Simulation summary

Within LDA, Fe (Fm-3m) (at 5 GPa) (remark: doubtful) is found to have a near-Fermi-level density of states (DOS, window half-width ≈ 0.2 eV) of 1.534 states/eV per atom, a mean magnitude of the group velocity on the Fermi surface of 3.953 10⁵ m/s, a G_Hill of 206.9 GPa, an isotropic Young's modulus in the Voigt–Reuss–Hill (VRH) scheme of 522.4 GPa, an elastic stiffness coefficient c11 of 533.8 GPa and an elastic stiffness coefficient c12 of 283.3 GPa. In the lab, Fe (Im-3m) at ambient pressure shows a Young's modulus of 197 GPa (refined iron). In the lab, Fe (α, bcc, Im-3m) at ambient pressure shows a shear modulus of 84 GPa.
CuAlRu2 (R-3m, no. 166) (in the Ru2NiCu lattice) was studied in r²SCAN, where its mean magnitude of the group velocity on the Fermi surface equals 3.139 10⁵ m/s.
AlN (Fm-3m) (+2.4% shear strain between [110] and [001]) was studied in TASK, where its calculated band-gap energy equals 6.27 eV. As measured, unstrained AlN (wurtzite, P63mc) has a band gap of 5.9 eV (300 K).
Within HSE06, Al2AgS3I (Cm, no. 8) (remark: doubtful: it includes the strain energy of another functional's geometry) is found to have a formation energy from the elements of -0.95 eV/atom.
Within HSE06, Sr2PdTeO6 (C2/m) is found to have a calculated smallest direct gap of 3.216 eV.
Within LDA, delafossite CuInO2 (R-3m) (+1.2% shear strain between [11-20] and [1-100]) is found to have an energy relative to the unstrained structure of 0.314 meV atom⁻¹ and a shear stress of 0.623 GPa.
Within r²SCAN, PtIrNb6 (Pm-3, no. 200) is found to have a mean atomic volume of 17.1 Å³/atom.
Within r²SCAN, Fe2RuOsP8 (C2/m, no. 12) (uniaxially strained by -1% along [001]) is found to have a lowest zone-center optical phonon frequency (negative if imaginary) of 131.1 cm^-1.